At the DFT (r2SCAN) level, Co substituting for Ti at the (131) twin boundary in C54 TiSi2 (most stable site, one solute atom per 0.73 nm², with a the shortest axis and c the longest) shows a shortest Co-Si distance from the solute of 2.35 Å, a shortest Co-Ti distance from the solute of 3.05 Å, a Bader charge of the Co solute of -0.38 e, a Hirshfeld magnetic moment of the Co solute of 0.00 μB and a Voronoi volume of the Co solute of 12.6 Å³.